Simulation summary

missing As atom near the interface of Al2O3 on In0.5Ga0.5As(001) terminated by cations, cation-terminated In0.5Ga0.5As(001)/Al2O3, lower face, interface 2, 1.9 Å inside the In0.5Ga0.5As, 2 Ga + 2 In site coordination
functional: DFT-HSE06
remark: one site in one model; a metastable level; the defect moves or rebonds away from this site; this method missed its lab check
vertical level above valence band of In0.5Ga0.5As (charge +2 to +3): -0.04 eV
relaxation energy after the vertical transition (charge +2 to +3): 0.44 eV
mass-weighted displacement ΔQ between the charge states (+3/+2): 7.3 amu^½ Å